1. PtCoSi in F-43m, neutral Co monovacancy, 24 atoms/cell: MS-B86bl electronic DOS in a window of about ±0.4 eV centered on the Fermi energy 0.513 states/eV per atom
2. Ba2GeO2S2 in P21/m, (010) surface, 15.3 Å film: N12 (remark: doubtful: it includes the strain energy of another functional's geometry) E_surf 0.38 J/m^2
3. Na2HSI in P-1, S-site Se, substituted fraction x = 1/6: HSE06 calculated max. energy gap near E_F 4.356 eV, calculated electronic gap between occupied and empty levels 4.356 eV
4. Co3PtNi2, (001) film, about 10 Å thick, with Ru for the outermost Co: HSE06 calculated E_gap 0.00 eV
5. Hf2Ge in I4/mcm, Hf-site Sr, substituted fraction x = 1/16: PBEsol electronic DOS in a window of about ±0.4 eV centered on the Fermi energy 0.597 states/eV per atom
6. antiperovskite SnBa3O, Sn-site Te, substituted fraction x = 1/7: r2SCAN ΔE_sub -1.11 eV
7. Ti3Co2Al3 in P-62m, (10-10) surface, 17.4 Å film: r2SCAN WF 4.05 eV
8. Sc2Ni2Si in Immm: r2SCAN cell volume per atom 15.3 Å^3/atom
9. VHf2TaC4 in R-3m, (11-20) surface, 4.7 Å film: r2SCAN E_surf 3.64 J/m^2
10. GaCu2Pt5 in Pbam, (100) surface, 13.4 Å thick film: PET-OMAD-S (machine-learned potential) E_surf 2.01 J/m^2
11. Ru2WNbTa2 in Cmmm: HSE06 electronic DOS in a window of about ±0.4 eV centered on the Fermi energy 0.514 states/eV per atom
12. Sn4AuRb3 in Pmmn, (100) surface, 10.6 Å thick film: HISS conduction band minimum below the vacuum level 2.82 eV